Formula & Symmetry & Theory & Result \\
\hline
Sr2NiGa7 & P-4m2 & r²SCAN & ρ$_{calc}$ 6.02 g/cc \\
V5Mo2Cr & Pbam & r²SCAN & density of states at the Fermi level 0.72 per eV per atom \\
La$_{6}$P$_{2}$Te$_{3}$S & C2/m, no. 12 & r2SCAN+rVV10 & average La Bader charge 1.57 e; average P Bader charge -1.91 e; average Te Bader charge -1.34 e; average S Bader charge -1.59 e \\
Ta$_{2}$NiRh & I4/mmm, no. 139 & r²SCAN & interband imaginary permittivity ε″ at 0.5 eV 71; interband imaginary permittivity ε″ at 0.75 eV 40; interband imaginary permittivity ε″ at 1 eV 36; interband imaginary permittivity ε″ at 1.25 eV 34; interband imaginary permittivity ε″ at 1.5 eV 36; interband imaginary permittivity ε″ at 2 eV 29 \\
SrAu8Zn4 & I4/mmm & r²SCAN & ρλ along the worst axis 14.6 ×10⁻¹⁶ Ω m² \\
Zr$_{2}$B & R3m, no. 160 & r²SCAN & Zr 4d electron count per atom (filled states) 3.0; E$_{F}$-referenced center of mass of the occupied Zr 4d partial DOS -1.66 eV; B 2p electron count per atom (filled states) 2.5; E$_{F}$-referenced center of mass of the occupied B 2p partial DOS -4.44 eV \\
BiNiO$_{4}$ & I4$_{1}$md, no. 109 & r2SCAN+U & shear modulus of elasticity 56.8 GPa; Young's modulus (Y) 151 GPa; Poisson ratio 0.33; ρ$_{calc}$ 7.82 g/cc; B 138 GPa; A^U 4.9 \\
K$_{2}$H$_{7}$P$_{3}$O$_{9}$ & P$\bar{1}$, no. 2 & r²SCAN & first-order pressure coefficient of the electronic gap 142 meV/GPa; theoretical V(dE_g/dV) -2.44 eV; theoretical dE_g^dir/d ln V -2.37 eV; B 17.1 GPa \\